Neutral Ni on the Al site (NiAl) (next to 6 Ni) in Al2Ni3PdHf2 (P3m1) (32-atom supercell, referenced to the pure elements) was studied in DFT-PBEsol, where its defect formation energy equals 1.42 eV.

Within MACE-MPA-0 (machine-learned potential), a neutral Sb-on-Cu antisite in Ni8CuSn2Sb (Cm) (48-atom cell, from the pure elements) is found to have a defect formation energy of 1.00 eV.

A neutral vacancy on the Se sublattice (VSe) (site 1 of 2) in KSe (dipotassium diselenide) (P-62m) (36-atom host supercell, K-rich regime) was studied in r2SCAN+D3(BJ)-ATM (remark: doubtful: it includes the strain energy of another functional's geometry), where its defect formation energy equals -1.22 eV.

A neutral vacancy on the Ni sublattice (VNi) in AuNiBa2As2 (P-6m2) (24-atom supercell, referenced to the pure elements) was studied in PET-OMat-S (machine-learned potential), where its defect formation energy equals -0.19 eV.

Within hybrid DFT (HSE06), neutral In on the Pd site (InPd) in InCuPd2Sc4 (R-3m) (32-atom supercell, referenced to the pure elements) (remark: doubtful: it includes the strain energy of another functional's geometry) is found to have a defect formation energy of 1.20 eV.

Within SOGGA11, a neutral vacancy on the Mo sublattice (VMo) (next to 2 Mo, 2 Nb and 4 Ti) in Mo5NbTi2 (I4/mmm) (32-atom supercell, referenced to the pure elements) (remark: doubtful: it includes the strain energy of another functional's geometry) is found to have a defect formation energy of 2.00 eV.

A neutral vacancy on the Ga sublattice (VGa) (site 1 of 3) in Al5Ga3P2As6 (R3m) (48-atom supercell, referenced to the pure elements) was studied in hybrid DFT (HSE06) (remark: doubtful: it includes the strain energy of another functional's geometry), where its defect formation energy equals 4.37 eV.

A neutral Sn-on-Pb antisite (next to 3 Se and 3 Te) in Pb2SnSe2Te (P3m1) (24-atom cell, from the pure elements) was studied in DFT (r2SCAN) (remark: doubtful: the cells may differ in a second way, such as a distortion that only some of them made, so their differences needn't come from the stated change), where its defect formation energy equals 0.49 eV.

Within DFT-PBEsol, a neutral Y-on-Al antisite in Y2PtAl (P4/mmm) (32-atom cell, from the pure elements) is found to have a defect formation energy of 1.63 eV.

Within vdW-DF-cx, neutral Ti on the Rh site (TiRh) in Co2RhTi (P4/mmm) (32-atom supercell, referenced to the pure elements) (remark: doubtful: it includes the strain energy of another functional's geometry) is found to have a defect formation energy of 0.37 eV.

Within PET-OMat-S (machine-learned potential), the neutral H self-interstitial (H_{i}) in YLiB4H16 (P-42m) (44-atom supercell, referenced to the pure elements) (remark: doubtful: it includes the strain energy of another functional's geometry) is found to have a defect formation energy of 2.28 eV.

A neutral vacancy on the Cl sublattice (VCl) in Ba4As2ClI (P2/m) (32-atom supercell, referenced to the pure elements) was studied in DFT (LDA) (remark: doubtful: it includes the strain energy of another functional's geometry), where its defect formation energy equals 5.41 eV.

Within r2SCAN+rVV10+SOC, a neutral S-on-Pb antisite (site 1 of 3) in Pb5SnS6 (C2/m) (36-atom cell, from the pure elements) (remark: doubtful: it includes the strain energy of another functional's geometry) is found to have a defect formation energy of 1.46 eV.

A neutral vacancy on the Pt sublattice (VPt) in Pt12W (Im-3) (26-atom host supercell, W-rich regime) was studied in DFT-PBEsol, where its defect formation energy equals 1.31 eV.

The neutral O interstitial (O_{i}) in ordered Sn0.0625Si0.4375Ge0.5 (P3m1) (32-atom supercell, referenced to the pure elements) was studied in MACE-MPA-0 (machine-learned potential), where its defect formation energy equals -2.14 eV.

Neutral Ga on the In site (GaIn) (site 6 of 7) in GaIn7Se6S2 (P1) (32-atom supercell, referenced to the pure elements) was studied in r2SCAN+D3(BJ), where its defect formation energy equals 0.13 eV.

The neutral H interstitial (H_{i}) in Tl2FrF7 (Cmmm) (30-atom supercell, referenced to the pure elements) was studied in DFT (LDA) (remark: doubtful: it includes the strain energy of another functional's geometry), where its defect formation energy equals 2.22 eV.

Within PET-OMat-S+D3(BJ) (machine-learned potential), a neutral vacancy on the Zn sublattice (VZn) in ZnTe (zinc telluride) (R-3m) (28-atom host supercell, Te-rich regime) is found to have a defect formation energy of 0.83 eV.

Within SOGGA, a neutral vacancy on the Co sublattice (VCo) (next to 6 Al, 6 Co and 2 Nb) in Al5Co6Nb (Cmmm) (36-atom supercell, referenced to the pure elements) (remark: doubtful: it includes the strain energy of another functional's geometry) is found to have a defect formation energy of 1.25 eV.

Within r2SCAN+D3(BJ)-ATM, neutral vanadium on the Rh site (site 3 of 3) in Rh5V3 (Amm2) (32-atom host supercell, Rh-rich regime) is found to have a defect formation energy of 1.94 eV.

Neutral Ag on the Y site (AgY) in ZnCuAgY3Mg3 (P-6) (27-atom supercell, referenced to the pure elements) was studied in DFT-PBEsol, where its defect formation energy equals 1.11 eV.

Within rVV10, a neutral vacancy on the Al sublattice (VAl) (next to 4 S) in AlPS2Se2 (P222) (24-atom supercell, referenced to the pure elements) is found to have a defect formation energy of 4.60 eV.

Neutral Al on the Au site (AlAu) (5-fold site) in Al4Au3IrLa2 (P-4m2) (30-atom supercell, referenced to the pure elements) was studied in PET-MAD-S 1.6 (machine-learned potential), where its defect formation energy equals 1.06 eV.

Within rVV10, a neutral W interstitial in WMo2VSe8 (Pmm2) (24-atom cell, from the pure elements) is found to have a defect formation energy of 4.36 eV.